DFT results

* BN (space group F-43m), interstitial S, in the lowest form on its migration path: HSE (remark: not checked against measurements) P_min (q = 0), lowest principal value of the elastic dipole tensor P_ij (P > 0 for expansion) 35.5 eV, middle principal value of the elastic dipole tensor P_ij at q = 0 (positive = expands the crystal) 40.2 eV, largest principal value of the elastic dipole tensor in charge state 0 (positive for lattice expansion) 71.8 eV